First-principles data

Q: What does B2GP-PLYP-D3(BJ)//ωB97X-D3(BJ) give for gaseous GeCl3(OAc) (name: (acetato)trichlorogermane) (remark: not checked against measurements)?
A: The VIE is 10.94 eV, the AIE is 10.20 eV, the vertical EA is 0.24 eV, the adiabatic electron affinity (AEA) is 1.77 eV and the vertical detachment energy of the anion is 3.54 eV.

Q: What does transition-state theory on r²SCAN+rVV10 give for the reaction O-[C3H9Si]* + MoOF4 → O-MoOF3* + [C3H9Si]F at a full inhibitor layer of (dimethylamino)trimethylsilane (bound by SiMe3(NMe2) + H* → SiC3H9* + C2H7N; 2.7 per nm²), less one molecule per cell, on non-crystalline Al2O3 with 7.2 surface OH groups per square nanometer (1.11 nm² periodic slab, gas held at 10 Pa) (remark: not checked against measurements; an unconfirmed saddle; one patch of a glass that a learned potential made; the slab has a lower form; with estimated vibrations)?
A: The log10 of the pre-exponential factor for the reaction from the adsorbed state in s⁻¹ at 400 °C is 12.5 and the log10 of the surface reaction rate constant relative to the adsorbed state, k in s⁻¹, T = 400 °C is 4.4.

Task: estimate the LAK on r²SCAN geometries result for an O atom (bonded to 3 Zn; to 1 Ga and 3 Zn without the defect; 3.91 Å from the defect) at interstitial H (charge -1; as a hydroxyl; nearest metals Zn at 2.4 Å, Zn at 2.6 Å, Ga at 2.7 Å, In at 2.8 Å and In at 2.8 Å) in a-InGaZnO (In:Ga:Zn = 4:2:3) (remark: such values missed their lab check; a learned potential made the glass; metals trap two of the electrons, and in HSE06 such forms are almost never as stable as charge +1).
Answer: ¹⁷O NMR quadrupolar coupling parameter C_Q 3.88 MHz

Task: estimate the r²SCAN on HSE06 geometries result for the Sn-O pair (Sn_Si–O_i) in quartz (silicon(IV) oxide) in P3_221, #154 (charge +2, spin 1, about C1 symmetry, nucleus: O with 1 Si at 1.62 Å and 1 Sn at 1.94 Å, 2.61 Å from the atom with the most spin) (remark: in a test radical the isotropic part was over 25% off the all-electron value).
Answer: isotropic hyperfine interaction with the oxygen-17 nucleus -4.11 MHz and A_dip(¹⁷O) (A∥ = A_iso + 2A_dip) -3.28 MHz

Q: What does RPBE//rev-vdW-DF2 give for the breakup of surface-bound CH3I into surface-bound CH3 and I fragments on (021)-oriented, Si-terminated C49 TiSi2 (crystal axes chosen so that a < c < b)?
A: The barrier height from the adsorbed reactant to the transition state is 0.63 eV and the saddle-point energy with respect to the gaseous reactant is 0.72 eV.

Task: estimate the transition-state theory on rev-vdW-DF2//r²SCAN+rVV10 result for the reaction [C4H7O]* + Ru(EtCp)2 → EtCp* + [C4H7O]Ru(EtCp)* (Ru(EtCp)2 = bis(ethylcyclopentadienyl)ruthenium) at a full inhibitor layer of butanal (bound by butanal → C4H7O* + ½ H2; 5.9 per nm²) on clean molybdenum (110) surface (1.54 nm² periodic slab, gas held at 10 Pa) (remark: not checked against measurements; from a constrained structure, not a true saddle; with estimated vibrations).
Answer: log10 of the surface reaction rate constant relative to the adsorbed state, k in s⁻¹, T = 250 °C -68.4

Task: estimate the r2SCAN result for Al in Fm-3m (in compression along [100], other stresses relaxed).
Answer: interatomic distance of the Al-Al neighbours stretched most by the load at 10% strain in compression 2.942 angstrom, interatomic distance of the Al-Al neighbours stretched most by the load at 11.2% strain in compression 2.962 angstrom, interatomic distance of the Al-Al neighbours stretched most by the load at 12% strain in compression 2.977 angstrom, interatomic distance of the Al-Al neighbours stretched most by the load at 12.5% strain in compression 2.988 angstrom, interatomic distance of the Al-Al neighbours stretched most by the load at 13% strain in compression 3.000 angstrom and interatomic distance of the Al-Al neighbours stretched most by the load at 14% strain in compression 3.024 angstrom

Task: estimate the transition-state theory on r²SCAN+rVV10 (no better than guessing on published processes) result for the initial uptake of tricarbonyl(cycloheptatriene)molybdenum after the inhibitor 3-hexyne (100 Pa; a full layer wherever it stays) on bare W(110) vs. amorphous Si3N4, NH2 and NH densities 4.3 and 4.3 nm⁻² (precursor pressure at the surface 10 Pa) (remark: this method missed its lab check on sticking probabilities; first steps on ideal surfaces, not a film's selectivity; one patch of a glass that a learned potential made; the limits are for a further step that takes 1 s or no time; the slab has a lower form; this approach missed its lab check on selectivity; uptake on W(110) is rough).
Answer: lower estimate of log10 of the relative uptake rate, W(110) vs. Si3N4, at T = 150 °C -27.2, lower estimate of log10 of the relative uptake rate, W(110) vs. Si3N4, at T = 250 °C -22.5, lower estimate of log10 of the relative uptake rate, W(110) vs. Si3N4, at T = 350 °C -19.3, upper limit of the common logarithm of the uptake rate on W(110) divided by that on Si3N4, 150 °C -8.4, upper limit of the common logarithm of the uptake rate on W(110) divided by that on Si3N4, 250 °C -7.3 and upper limit of the common logarithm of the uptake rate on W(110) divided by that on Si3N4, 350 °C -6.6

Task: estimate the r²SCAN + harmonic transition-state theory result for O vacancy in the vicinity of the a-InGaZnO4/a-HfO2 interface (1.5 Å into the amorphous HfO2 from interface 2, total charge 0, reaction: the O vacancy + H2 → 2 H on its cations) (remark: one path at one site in one model; the reactants have a lower arrangement; only H's modes are counted; no tunnelling; not checked against measurements).
Answer: k_f,H/k_f,D at 125 °C 3.3 and k_f,H/k_f,D at 400 °C 2.4

Task: estimate the r²SCAN+rVV10 result for the band of the Ge-H stretch of GeH bonded to two Ge and Si (one mode per cell) at the reacting site before the step Si-H* + Hf(NMe2)4 → Si-Hf(NMe2)3* + HNMe2 on H:Si0.5Ge0.5(100)-2×1 with both atoms of every dimer singly H-terminated (cell covering 1.2 square nanometres) (remark: not checked against measurements; this method's intensities are noisy on Si and Ge, and weak ones by twofold or more; one random arrangement of the alloy).
Answer: surface-normal component of the infrared intensity per cell 17 km/mol

Q: What does r²SCAN+rVV10 give for HF-dosed m-ZrO2(-111), initially clean, at an uptake of 6.8 HF nm⁻² (simulation cell with a 1.33 nm² cross-section parallel to the surface) (remark: a rebuilt layer, which a real surface needn't reach; from a provisional projection)?
A: The mean F-Zr ICOHP for added F bonded to 1 Zr is -5.65 eV and the ⟨ICOBI⟩(F–Zr), added F, CN_Zr = 1 is 0.69.

Q: What does r²SCAN+rVV10 give for α-PbO2-type TiO2 with 2 Ga for Ti and 1 W for Ti in 8 formula units (lowest arrangement found, stress-free) (remark: this method missed its lab check; these methods wrongly put other TiO2 phases below rutile; the α-PbO2-type cell's phonons weren't tested)?
A: The ΔE_tot w.r.t. the rutile-type phase is -35.2 meV per formula unit.

Q: What does harmonic transition-state theory on RPBE//rev-vdW-DF2 give for the reaction SiHCl3* → SiHCl2* + Cl* on Si-terminated hexagonal MoSi2(10-11) (remark: the saddle is mainly another motion than the bond's breaking; further bonds break past the saddle; the reactant is unbound in this method, so this means little)?
A: The base-10 logarithm of the forward reaction rate constant in s⁻¹ at 200 °C is 5.1, the base-10 logarithm of the forward reaction rate constant in s⁻¹ at 300 °C is 6.3 and the base-10 logarithm of the forward reaction rate constant in s⁻¹ at 400 °C is 7.1.

Task: estimate the HSE06+D3(BJ) result for a Se vacancy near the interface of amorphous HfO2 on monolayer WSe2 (1.6 Å into the monolayer WSe2 from interface 1, at a site bonded to 3 W) (remark: one site in one model; this method missed its lab check).
Answer: effective correlation energy U (negative for negative-U behavior), charge state -1 0.53 eV

Task: estimate the r²SCAN+rVV10 result for the reaction Al-O + HF → Al-F + H-O of one molecule with one Al-O bond in amorphous-phase Zr2Al2O7 (one scissile bond (1.84 Å, chosen for a low TS), attacked Al center bound to 5 O, leaving-group O to 2 Al and 1 Zr at 99° and 106° to the scissile bond) (remark: this method missed its lab check on reaction energies; a learned potential made the glass; other bonds change too; the search is unsure in glasses with a metal; the molecule falls apart with no barrier; the attacked bond doesn't fully break).
Answer: reaction energy ΔE referenced to the isolated molecule and the bare glass, negative if favorable -1.30 eV

Q: What does HSE06 give for interstitial Cr (Cr_i) in B4C (tetraboron carbide) in Cm, #8 (Δμ_i = 0 for all elements, relative to the elemental phases) (remark: a lower state may be missing; a hybrid suits this metal reservoir poorly; not checked against measurements)?
A: The defect formation energy with E_F halfway between the VBM and CBM is 4.98 eV, the q minimizing the formation energy E_f(q) at E_F = E_g/2 above the VBM is 1 e, the charge-state +3 formation energy (E_F at the VB maximum) is 1.88 eV, the charge-state +2 formation energy (E_F at the VB maximum) is 1.90 eV, the charge-state +1 formation energy (E_F at the VB maximum) is 3.08 eV and the charge-state 0 formation energy (E_F at the VB maximum) is 5.03 eV.